GdAl3O6 (space group P63/m); DFT-PBE; calculated direct band gap 3.80 eV
Co3Ni4Sn (space group Fmmm); DFT-r2SCAN; ρ 9.32 g cm⁻³; decomposition energy ΔE$_{d}$ (compound minus competing phases) 141 meV per atom; cohesion energy 4.44 eV per atom; DOS at E$_{F}$ 0.59 per eV per atom